DFT results

With transition-state theory on r2SCAN+rVV10, we obtain for the reaction O-H* + Si2Cl6 → O-Si(SiCl3)Cl2* + HCl at a full inhibitor layer of (dimethylamino)trimethylsilane (bound by SiMe3(NMe2) + H* → SiC3H9* + C2H7N; 2.8 per nm²), less one molecule per cell, on amorphous SiO2 with 4.1 OH per nm² (1.45 nm² cell, gas at 10 Pa) (remark: not checked against measurements; one patch of a glass that a learned potential made; the slab has a lower form; with estimated vibrations) a log10 of the site-normalized net reaction rate in s⁻¹ at 250 °C, with competing channels neglected of -8.2, a log10 of the site-normalized net reaction rate in s⁻¹ at 400 °C, with competing channels neglected of -6.7 and a log10 of the site-normalized net reaction rate in s⁻¹ at 550 °C, with competing channels neglected of -5.7.